Computed values

[r2SCAN] Si(100)-(2×1), with one H on each dimer atom, then modified (H replaced by Br: 0.8 per nm²), recoil ejection of SiBr from the surface, kick along the outward normal to the group SiBr as a whole, which has 3 Si-Si bonds to the surface and whose Si lies 2.08 Å below the highest atom, 1.18 nm² cell at 0 K (remark: Bader's method divides the host's own bonds unreliably): net Bader charge of the kicked silicon atom prior to recoil = 0.46 e, average Bader charge on the bonded Si neighbours prior to recoil = 0.22 e